DFT results

We ran r2SCAN meta-GGA on Cu2Cr3TiSe8 in R-3m and found that its intermediate-to-maximum principal plasma frequency ratio is 0.92, its flat-surface absorptance averaged over the solar spectrum is 64 %, its visible light transmission (VLT) at 10 nm film thickness is 37 %, its negative of the ratio of the real to the imaginary part of the permittivity at 633 nm is 0.00, its reflectivity at 633 nm is 38 % and its polarization contrast in reflectance at 633 nm is 3 points.
When Tb2Mg in I4/mmm is calculated with r2SCAN meta-GGA, the intermediate-to-maximum principal plasma frequency ratio is 1, the flat-surface absorptance averaged over the solar spectrum is 41 %, the visible light transmission (VLT) at 10 nm film thickness is 22 %, the negative of the ratio of the real to the imaginary part of the permittivity at 350 nm is 0.51, the reflectivity at 350 nm is 50 % and the polarization contrast in reflectance at 350 nm is 13 points.
We ran r2SCAN meta-GGA on Mg9Ag11In4 in #65 and found that its intermediate-to-maximum principal plasma frequency ratio is 0.87, its flat-surface absorptance averaged over the solar spectrum is 21 %, its visible light transmission (VLT) at 10 nm film thickness is 20 %, its negative of the ratio of the real to the imaginary part of the permittivity at 633 nm is 1.06, its reflectivity at 633 nm is 77 % and its polarization contrast in reflectance at 633 nm is 5 points.
When MgIr7 in #225 is calculated with r2SCAN meta-GGA, the intermediate-to-maximum principal plasma frequency ratio is 1, the flat-surface absorptance averaged over the solar spectrum is 21 %, the visible light transmission (VLT) at 10 nm film thickness is 12 %, the negative of the ratio of the real to the imaginary part of the permittivity at 633 nm is 0.73, the reflectivity at 633 nm is 75 % and the polarization contrast in reflectance at 633 nm is 0 points.
When CaTi3Bi4 in #69 is calculated with r2SCAN meta-GGA, the intermediate-to-maximum principal plasma frequency ratio is 0.98, the flat-surface absorptance averaged over the solar spectrum is 46 %, the visible light transmission (VLT) at 10 nm film thickness is 26 %, the negative of the ratio of the real to the imaginary part of the permittivity at 633 nm is 0.00, the reflectivity at 633 nm is 55 % and the polarization contrast in reflectance at 633 nm is 5 points.
We ran r2SCAN meta-GGA on BaMgIn3 in I-4m2 and found that its intermediate-to-maximum principal plasma frequency ratio is 1, its flat-surface absorptance averaged over the solar spectrum is 43 %, its visible light transmission (VLT) at 10 nm film thickness is 20 %, its negative of the ratio of the real to the imaginary part of the permittivity at 633 nm is 0.01, its reflectivity at 633 nm is 57 % and its polarization contrast in reflectance at 633 nm is 6 points.
When Sr2PtAs2 in C2/m is calculated with r2SCAN meta-GGA, the intermediate-to-maximum principal plasma frequency ratio is 0.43, the flat-surface absorptance averaged over the solar spectrum is 60 %, the visible light transmission (VLT) at 200 nm film thickness is 0.00 %, the negative of the ratio of the real to the imaginary part of the permittivity at 555 nm is 0.00, the reflectivity at 555 nm is 34 % and the polarization contrast in reflectance at 555 nm is 23 points.
We ran r2SCAN meta-GGA on Fe7Ni3 in #123 and found that its intermediate-to-maximum principal plasma frequency ratio is 1, its flat-surface absorptance averaged over the solar spectrum is 36 %, its visible light transmission (VLT) at 10 nm film thickness is 20 %, its negative of the ratio of the real to the imaginary part of the permittivity at 250 nm is 0.64, its reflectivity at 250 nm is 52 % and its polarization contrast in reflectance at 250 nm is 0 points.
We ran r2SCAN meta-GGA on Sb10S3 in #166 (remark: only rough, in a semimetal) and found that its intermediate-to-maximum principal plasma frequency ratio is 1.
When Cu3HfTe4 in #215 is calculated with r²SCAN+rVV10, the intermediate-to-maximum principal plasma frequency ratio is 1, the flat-surface absorptance averaged over the solar spectrum is 71 %, the visible light transmission (VLT) at 200 nm film thickness is 27 %, the negative of the ratio of the real to the imaginary part of the permittivity at 555 nm is 0.00, the reflectivity at 555 nm is 29 % and the polarization contrast in reflectance at 555 nm is 0 points.
We ran r2SCAN meta-GGA on Nb2CS MAX phase and found that its intermediate-to-maximum principal plasma frequency ratio is 1, its flat-surface absorptance averaged over the solar spectrum is 35 %, its visible light transmission (VLT) at 200 nm film thickness is 0.00 %, its negative of the ratio of the real to the imaginary part of the permittivity at 555 nm is 0.85, its reflectivity at 555 nm is 64 % and its polarization contrast in reflectance at 555 nm is 6 points.
We ran r2SCAN meta-GGA on Nb3Mo2Ru in #65 and found that its intermediate-to-maximum principal plasma frequency ratio is 0.99, its flat-surface absorptance averaged over the solar spectrum is 35 %, its visible light transmission (VLT) at 200 nm film thickness is 0.00 %, its negative of the ratio of the real to the imaginary part of the permittivity at 555 nm is 0.15, its reflectivity at 555 nm is 62 % and its polarization contrast in reflectance at 555 nm is 1 points.
When bismuth nickel oxide in #14 is calculated with r²SCAN+rVV10 (remark: only rough, in a semimetal), the intermediate-to-maximum principal plasma frequency ratio is 0.96.
We ran r2SCAN meta-GGA on Sc4SbTe3 in I4/mmm and found that its intermediate-to-maximum principal plasma frequency ratio is 1, its flat-surface absorptance averaged over the solar spectrum is 57 %, its visible light transmission (VLT) at 10 nm film thickness is 56 %, its negative of the ratio of the real to the imaginary part of the permittivity at 633 nm is 0.00, its reflectivity at 633 nm is 26 % and its polarization contrast in reflectance at 633 nm is 0 points.
We ran r2SCAN meta-GGA on HfBe2 in P6/mmm and found that its intermediate-to-maximum principal plasma frequency ratio is 0.81, its flat-surface absorptance averaged over the solar spectrum is 40 %, its visible light transmission (VLT) at 200 nm film thickness is 0.00 %, its negative of the ratio of the real to the imaginary part of the permittivity at 555 nm is 0.56, its reflectivity at 555 nm is 56 % and its polarization contrast in reflectance at 555 nm is 8 points.
When Mo3Ni2N in #213 is calculated with r2SCAN meta-GGA, the intermediate-to-maximum principal plasma frequency ratio is 1, the flat-surface absorptance averaged over the solar spectrum is 36 %, the visible light transmission (VLT) at 200 nm film thickness is 0.00 %, the negative of the ratio of the real to the imaginary part of the permittivity at 555 nm is 0.10, the reflectivity at 555 nm is 63 % and the polarization contrast in reflectance at 555 nm is 0 points.